First-principles data

At the DFT (r2SCAN) level, tetragonal Nb9VO25 (120) (I-4) (outermost layer O, subsurface O, O and O, from the bulk band edges) shows an EA of 5.4 eV. At the r2SCAN+U level, the (103) surface of K2Mn(SO4)2·2H2O (P-1) (ending in O4H over OH, from the bulk band edges) shows an EA of 1.3 eV. According to hybrid DFT (HSE06), the (10-11) surface of RbYTe2 (P63/mmc) (ending in half a plane of Y over Rb, from the bulk band edges) has an EA of 2.0 eV. According to DFT (r2SCAN), hexagonal Ba3SrNb2O9 (0001) (P63/m) (outermost layer a half-occupied layer of Sr, subsurface 3 O, from the bulk band edges) has an EA of -0.5 eV. At the r2SCAN+U level, monoclinic trivanadium heptoxide (001) (C2/c) (outermost layer O, subsurface O and V2O2, from the bulk band edges) shows an EA of 5.6 eV. At the DFT (r2SCAN) level, the (110) surface of Sr3Ru2O9 (P-1) (ending in O over Sr2O4, O and 2 O, from the bulk band edges) shows an EA of 4.8 eV. At the r2SCAN+U level, triclinic BaFe2(P2O7)2 (001) (P-1) (outermost layer O, subsurface PO, from the bulk band edges) shows an EA of 7.0 eV. According to r2SCAN+U, orthorhombic nickel niobate (110) (Pbcn) (outermost layer O, subsurface O and NiNb, from the bulk band edges) has an EA of 3.8 eV. According to DFT (r2SCAN), hexagonal Ba5Ru2O10 (0001) (P63/mmc) (outermost layer a half-occupied layer of O, subsurface Ba, from the bulk band edges) has an EA of 1.5 eV. According to hybrid DFT (HSE06), the (001) surface of Sr2GaTaO6 (I4/m) (ending in GaTaO4 over Sr2O2, from the bulk band edges) has an EA of 1.4 eV. According to r2SCAN+rVV10, orthorhombic Ag2GeTeS2 (100) (Imm2) (outermost layer Ag2GeTeS2, subsurface Ag2GeTeS2, from the bulk band edges) has an EA of 4.9 eV. According to hybrid DFT (HSE06), cubic spinel germanium nitride (110) (outermost layer a half-occupied layer of N, subsurface a half-occupied layer of Ge, a half-occupied layer of N and Ge2N2, from the bulk band edges) has an EA of 4.5 eV. According to DFT (r2SCAN), orthorhombic LaZr2F11 (100) (Ibam) (outermost layer 2 F, subsurface ZrF, from the bulk band edges) has an EA of 3.6 eV. According to hybrid DFT (HSE06), tetragonal ordered Mg0.75Zn0.25O (110) (P4/mmm) (outermost layer Mg3ZnO4, subsurface Mg3ZnO4, from the bulk band edges) has an EA of 1.0 eV. At the DFT (r2SCAN) level, monoclinic ScV3O9 (10-1) (C2/c) (outermost layer a half-occupied layer of O, subsurface VO, O and O, from the bulk band edges) shows an EA of 6.5 eV. According to hybrid DFT (HSE06), the (100) surface of ScAs3S6 (P21/m) (ending in As over 2 S, from the bulk band edges) has an EA of 4.2 eV.